Simulation summary

At the r²SCAN level, the Ba2 O5 Y2 (100) surface (space group C2/m) shows an ionization energy of 3.50 eV.
According to r²SCAN, the (01-12) surface of KBO2 (space group R-3c) has an ionization energy of 4.31 eV.